| Crystal | Space group | System | Method | Remark | Result |
|---|---|---|---|---|---|
| Ru | P6_3/mmc | (0001) cleavage through a layer of interstitial H, 5.26 H atoms/nm² (1 per 3 primitive surface cells), charge-neutral supercell, cleaved between atomic layers 2.13 Å apart | r²SCAN | - | decohesion stress at 2.2 Å opening without atomic relaxation 5.53 GPa |
| Ni2Al3 | P-3m1 | cleavage on the (11-20) plane, D513 structure, cut between atomic planes 2.00 Å apart, with Ni and Al outermost on both sides | r²SCAN | - | decohesion stress at 0.15 Å opening without atomic relaxation 14.2 GPa; decohesion stress at 0.3 Å opening without atomic relaxation 22.0 GPa; decohesion stress at 0.45 Å opening without atomic relaxation 25.8 GPa; decohesion stress at 0.55 Å opening without atomic relaxation 26.4 GPa; decohesion stress at 0.6 Å opening without atomic relaxation 26.2 GPa; decohesion stress at 0.8 Å opening without atomic relaxation 24.6 GPa |
| ZrN | Fm-3m | decohesion between adjacent (110) planes, both surfaces Zr–N terminated, initial interplanar distance 1.62 Å at the cleavage plane | r²SCAN | r2SCAN probably overstates the clean faces' magnetism | decohesion stress at 0.15 Å opening without atomic relaxation 21.4 GPa; decohesion stress at 0.3 Å opening without atomic relaxation 33.6 GPa; decohesion stress at 0.45 Å opening without atomic relaxation 39.3 GPa; decohesion stress at 0.6 Å opening without atomic relaxation 40.6 GPa; decohesion stress at 0.8 Å opening without atomic relaxation 38.2 GPa; decohesion stress at 1.05 Å opening without atomic relaxation 31.9 GPa |
| Y | P6_3/mmc | decohesion between adjacent (10-11) planes, cut across the 2.32 Å interlayer gap | r²SCAN | a lower, probably false magnetic state was set aside | decohesion stress at 0.15 Å opening without atomic relaxation 3.14 GPa; decohesion stress at 0.3 Å opening without atomic relaxation 5.44 GPa; decohesion stress at 0.45 Å opening without atomic relaxation 7.03 GPa; decohesion stress at 0.6 Å opening without atomic relaxation 8.02 GPa; decohesion stress at 0.8 Å opening without atomic relaxation 8.67 GPa; decohesion stress at 0.96 Å opening without atomic relaxation 8.80 GPa |
| SiO2 | P41212 | cleavage on the (001) plane, α-cristobalite structure, cut between atomic planes 0.79 Å apart, with O outermost on both sides | r²SCAN | - | decohesion stress at 1.4 Å opening without atomic relaxation 19.4 GPa; decohesion stress at 1.9 Å opening without atomic relaxation 7.88 GPa; decohesion stress at 2.6 Å opening without atomic relaxation 2.21 GPa; decohesion stress at 3.6 Å opening without atomic relaxation 0.46 GPa |
| Cu | Fm-3m | decohesion at a (100) layer of manganese atoms substituting for copper, 3.92 Mn atoms/nm² (1 per 4 primitive surface cells), charge-neutral supercell, cleaved between atomic layers 1.79 Å apart | r²SCAN | - | decohesion stress at 2.2 Å opening without atomic relaxation 4.89 GPa |
| Ge | Fd-3m | decohesion at a (100) layer of silicon atoms substituting for germanium, 1.55 Si atoms/nm² (1 per 4 primitive surface cells), charge-neutral supercell, cleaved between atomic layers 1.42 Å apart | r²SCAN | - | decohesion stress at 0.25 Å opening without atomic relaxation 15.5 GPa; decohesion stress at 0.45 Å opening without atomic relaxation 23.3 GPa; decohesion stress at 0.56 Å opening without atomic relaxation 24.9 GPa; decohesion stress at 0.65 Å opening without atomic relaxation 24.0 GPa; decohesion stress at 0.9 Å opening without atomic relaxation 22.4 GPa; decohesion stress at 1.4 Å opening without atomic relaxation 13.4 GPa |
| PbSe | Fm-3m | cleavage on the (100) plane, cut between atomic planes 3.09 Å apart, with Pb and Se outermost on both sides | r²SCAN | - | decohesion stress at 1.4 Å opening without atomic relaxation 2.00 GPa; decohesion stress at 1.9 Å opening without atomic relaxation 1.02 GPa; decohesion stress at 2.6 Å opening without atomic relaxation 0.36 GPa; decohesion stress at 3.6 Å opening without atomic relaxation 0.08 GPa |
| Rh | Fm-3m | cleavage through a sheet of Y on Rh sites in the (111) plane, 4.0 Y per nm² or 1 per 4 primitive cells of the plane, neutral cell, cut between atomic planes 2.19 Å apart | r²SCAN | r2SCAN probably overstates the clean faces' magnetism | decohesion stress at 2.2 Å opening without atomic relaxation 5.09 GPa |
| P | Cmce | decohesion between adjacent (001) planes, black phosphorus structure type, a < c < b, d = 0.76 Å between the atomic planes at the cleavage | r2SCAN+rVV10 | - | decohesion stress at 1.05 Å opening without atomic relaxation 10.9 GPa; decohesion stress at 1.4 Å opening without atomic relaxation 8.57 GPa; decohesion stress at 1.9 Å opening without atomic relaxation 4.57 GPa; decohesion stress at 2.6 Å opening without atomic relaxation 1.44 GPa; decohesion stress at 3.6 Å opening without atomic relaxation 0.56 GPa |
| ZrO2 | P42/nmc | cleavage on the (101) plane, tetragonal structure, cut between atomic planes 1.17 Å apart, with O outermost on both sides | r²SCAN | - | decohesion stress at 0.15 Å opening without atomic relaxation 17.9 GPa; decohesion stress at 0.3 Å opening without atomic relaxation 24.0 GPa; decohesion stress at 0.39 Å opening without atomic relaxation 24.7 GPa; decohesion stress at 0.45 Å opening without atomic relaxation 24.4 GPa; decohesion stress at 0.6 Å opening without atomic relaxation 22.0 GPa; decohesion stress at 0.8 Å opening without atomic relaxation 17.7 GPa |